## CsPb$_{30}$Se$_{30}$Br (R$\bar{3}$)
HSEsol results
volume: 29 Å³ per atom